First-principles data

## Rb2BiMoO4(PO4) [Ibca], at 300 K
r2SCAN meta-GGA results
a-axis lattice thermal conductivity: 0.85 W m-1 K-1

## zinc-blende GaSb [F-43m], Sb vacancy
DD-RSH-CAM results
remark: further charges may be stable
trap level E_t − E_v (+1/-1): 0.34 eV
trap depth E_c − E_t (+1/-1): 0.64 eV

## LaPdSbO6 [P312], W_Sb, in equilibrium with the phases into which the crystal would decompose
r²SCAN with HSE06 band edges results
formation energy with the Fermi level at midgap: 0.66 eV

## TlCuThSe3 (thallium copper thorium selenide) [Cmcm]
GW (G0W0@r²SCAN) results
theoretical minimum direct energy gap: 2.70 eV
theoretical band gap in the presence of spin-orbit coupling: 2.52 eV
theoretical E_g^dir (with SOC): 2.67 eV

## monoclinic hafnium oxide [P2_1/c], Pb_Hf, in the growth that favours it most
r²SCAN with HSE06 band edges results
remark: further charges may be stable
formation energy with the Fermi level at midgap: 1.17 eV

## V-Cr-Rh compound VCrRh2 [P4/mmm]
r²SCAN + SOC results
m_orb(V) for M ∥ c: -0.003 Bohr magnetons
m_orb(Cr) for M ∥ c: -0.003 Bohr magnetons
m_orb(Rh) for M ∥ c: 0.003 Bohr magnetons
μ_orb of V (spins ∥ a): -0.010 Bohr magnetons
μ_orb of Cr (spins ∥ a): 0.003 Bohr magnetons
μ_orb of Rh (spins ∥ a): 0.005 Bohr magnetons

## Yb2Pd3AuSi4 [P-4m2], 197Au Mössbauer spectrum
r2SCAN meta-GGA results
quadrupole splitting (QS) at the Au site: -0.10 mm/s
EFG tensor eigenvalue V_zz for Au: -0.95 ×10²¹ V/m²
electric field gradient asymmetry η at the gold nucleus: 0.00

## Ti-Ni-Al-Bi compound Ti2Ni2AlBi [I-42d], N_Bi
HSE06 hybrid DFT results
remark: further charges may be stable
trap level E_t − E_v (0/-1): 0.32 eV
trap depth E_c − E_t (0/-1): 0.34 eV

## Cs3Ta(O2)4 [I-42m], electrons
HSE06 + SOC results
Seebeck coefficient S at T = 600 K and doping concentration 1e+18 cm⁻³: -692 μV/K
Seebeck coefficient S at T = 600 K and doping concentration 1e+19 cm⁻³: -494 μV/K
Seebeck coefficient S at T = 600 K and doping concentration 1e+20 cm⁻³: -299 μV/K
Seebeck coefficient S at T = 600 K and doping concentration 1e+21 cm⁻³: -126 μV/K

## Nb-Mn-Fe compound Nb5Mn4Fe [P4/mmm]
r2SCAN meta-GGA results
E above hull: 78 meV atom⁻¹

## Eu-In compound EuIn [P4/mmm]
r2SCAN meta-GGA results
smallest principal value of unscreened ħω_p: 4.14 eV

## Sr-Ir-Pt-Sn compound Sr2IrPtSn4 [Amm2], 193Ir nuclear gamma resonance (NGR) spectrum
r2SCAN meta-GGA results
quadrupole splitting (QS) at the Ir site: -1.47 mm/s
EFG tensor eigenvalue V_zz for Ir: -9.47 ×10²¹ V/m²
electric field gradient asymmetry η at the iridium nucleus: 0.23

## Ag3(AsF6)F6 [P-1]
r²SCAN shifted to the HSE06 gap results
direct absorption coefficient at 589 nm: 34 per μm

## Gd0.625Y0.375TaO4 [C2/c], random solid solution
r2SCAN meta-GGA results
net spin magnetic moment per atom: 0.00 μB per atom

## ZnO [P3m1], electrons
HSE06 + SOC results
Seebeck coefficient S at T = 900 K and doping concentration 1e+20 cm⁻³: -103 μV/K

## Ba2OSe [Pmn2_1], V_O
r²SCAN+rVV10 with HSE06 band edges results
remark: further charges may be stable
trap depth E_c − E_t (+1/0): 0.42 eV